PBE gives Pb4Se4SnTe(11-20) surface in R3m (film thickness 8.7 Å) an ionization potential of 4.52 eV.
PW91 gives ordered Mg0.5Zn0.5O(0 1 0) surface in C2/m (film thickness 7.5 Å) an ionization potential of 4.44 eV.
PBEsol predicts that AlAuTe2(11-20) surface in R3m (film thickness 8.9 Å) has an ionization potential of 5.31 eV.
RPBE gives a two-dimensional (2D) nanosheet of Bi2GeTe4 in R3m (1-layer-thick film) (remark: doubtful) an ionization potential of 4.52 eV.
When GaS (P63/mmc) is measured, the ionisation energy is 6.5 eV. LDA predicts that a sheet of beta-GaS in P63/mmc (3 layers) has an ionization potential of 5.91 eV.
r2SCAN+D4 predicts that a slab model of the (11-20) surface of B2NP (roughly 7 angstroms thick, using the ordered phase's crystallographic axes) has an ionization potential of 5.15 eV.
PBEsol gives Cs2FN(1 0 0) surface in Imm2 (film thickness 7.4 Å) an ionization potential of 4.10 eV.
PBEsol predicts that B2FeNi(0 1 0) surface in P21/m (film thickness 7.5 Å) (remark: doubtful) has an ionization potential of 5.35 eV.
r2SCAN predicts that the (001) surface of rutile CrO2 in P42/mnm (7.2 Å film) has an ionization potential of 6.41 eV.
HSE06@PBE predicts that a sheet of Bi2Sb2S3Te2Se in Cm (2 layers) (remark: doubtful) has an ionization potential of 5.02 eV.
RPBE+D3 gives the (001) surface of rock-salt MgS in Fm-3m (12.9 Å film) an ionization potential of 5.44 eV.
r2SCAN predicts that Al2B3GaN3P3(10-10) surface in P31m (film thickness 9.6 Å) has an ionization potential of 5.23 eV.
r2SCAN+D3(BJ) predicts that a two-dimensional (2D) nanosheet of ordered In0.5Ga0.5Se in Cm (1-layer-thick film) (remark: doubtful) has an ionization potential of 6.19 eV.
r2SCAN predicts that Al4C2Si(11-20) surface in R-3m (film thickness 3.6 Å) has an ionization potential of 4.56 eV.
PBEsol+D3(BJ) gives a sheet of CNH6F in R3m (1 layer) (remark: doubtful) an ionization potential of 7.86 eV.
PBE+D3(BJ) predicts that a two-dimensional (2D) nanosheet of MoSSe in P63mc (4 monolayers) (remark: doubtful) has an ionization potential of 3.57 eV.
In experiments on SiO2 (amorphous), the ionisation energy is 9.4 eV. PBEsol predicts that a (1 0 0)-oriented surface of SiO2 (silicon(IV) oxide) in I41/amd (film thickness 3.5 Å) has an ionization potential of 8.10 eV.
HSEsol predicts that Al3As2P(11-20) surface in P3m1 (film thickness 4.0 Å) has an ionization potential of 6.29 eV.
rVV10 gives a sheet of HfSSe in P3m1 (4 layers) an ionization potential of 5.81 eV.
PBE predicts that ordered Hf0.5Ti0.5O2(1 0 0) surface in C2 (film thickness 9.7 Å) has an ionization potential of 7.67 eV.
r2SCAN predicts that a two-dimensional (2D) nanosheet of 2H-tungsten(IV) telluride in P63/mmc (1-layer-thick film) has an ionization potential of 4.81 eV.
PBEsol predicts that a sheet of WSeTe (under +1.2% of biaxial strain in its plane) (remark: doubtful) has an ionization potential of 5.37 eV.
SCAN gives zinc-blende beryllium monosulfide(1 1 0) surface (film thickness 15.5 Å) an ionization potential of 6.77 eV.
LAK predicts that a two-dimensional (2D) nanosheet of paralaurionite (ClHOPb) (1-layer-thick film) has an ionization potential of 6.22 eV.
PBE+D4 predicts that ordered HgS0.5Se0.5(11-20) surface in P3m1 (film thickness 8.7 Å) has an ionization potential of 5.63 eV.
LDA predicts that a (1 1 0)-oriented surface of sinoite (disilicon dinitride oxide) (film thickness 14.0 Å) has an ionization potential of 6.96 eV.
PBE gives GeSi2(0 0 1) surface in C2/c (6.5-Å-thick slab passivated with hydrogen) an ionization potential of 4.70 eV.
HSE06 gives CuPt-ordered InAs0.5Sb0.5(11-20) surface (film thickness 9.1 Å) an ionization potential of 5.09 eV.
LDA predicts that the (100) surface of In5P4As in I-4m2 (8.5 Å film) has an ionization potential of 5.28 eV.
PBE0@PBE predicts that MgS2Se2Zn3(11-20) surface in P3m1 (film thickness 10.0 Å) has an ionization potential of 6.96 eV.
PBE gives Al5InN6(0 1 0) surface in C2/m (film thickness 8.9 Å) an ionization potential of 4.56 eV.
r2SCAN predicts that AsGa3Sb2(1 0 0) surface in I-4m2 (film thickness 8.5 Å) has an ionization potential of 4.77 eV.